DFT results

## reaction Mo(acac)* + O* → Mo* + CH3C(O)2CHC(CH3)O* on Mo(110), acac: acetylacetonate
harmonic transition-state theory on RPBE//rev-vdW-DF2 results
remark: only an estimate, as no saddle converged
log10 of the forward rate constant in site⁻¹ s⁻¹ at 200 °C and unit coverages: -3.4
log10 of the forward rate constant in site⁻¹ s⁻¹ at 300 °C and unit coverages: -0.7
log10 of the forward rate constant in site⁻¹ s⁻¹ at 400 °C and unit coverages: 1.2
log10 of the site-normalized backward rate constant in s⁻¹ at unit coverages, 300 °C: 12.1

## elementary step CH<sub>3</sub>C(CH)CHC(C)CH<sub>2</sub>* + O* → CH<sub>3</sub>C(C)CHC(C)CH<sub>2</sub>* + OH* on Ru(10-15)
harmonic transition-state theory on optB88-vdW//rev-vdW-DF2 results
remark: the same calculation in rev-vdW-DF2 missed its lab check on barriers; a much lower path may exist
log10 of the forward rate constant in site⁻¹ s⁻¹ at 200 °C and unit coverages: -6.5
log10 of the forward rate constant in site⁻¹ s⁻¹ at 300 °C and unit coverages: -3.1
log10 of the forward rate constant in site⁻¹ s⁻¹ at 400 °C and unit coverages: -0.7
log10 of the site-normalized backward rate constant in s⁻¹ at unit coverages, 300 °C: -7.9